Calculated properties

VMo₂CrN₄ (P6̄m2) was studied in WC, where its density of states within about 0.4 eV of the Fermi level equals 0.480 states/eV per atom.
Pt-site Ir (next to 3 Pt and 3 Te) in mitrofanovite Pt₃Te₄ (8.33% Ir doping) was studied in MS-B86bl, where its density of states within about 0.4 eV of the Fermi level equals 0.346 states/eV per atom.
Sc₄TiAs₅(100) surface (I4/m) (film 8.4 angstroms in thickness) was studied in DFT-HSE06 (remark: doubtful: it includes the strain energy of another functional's geometry), where its surface energy equals 1.04 J/m2.
Within r²SCAN+D3(BJ), ZrPt₂S₂Se₄ (P3m1) is found to have a density of states within about 0.4 eV of the Fermi level of 0.129 states/eV per atom.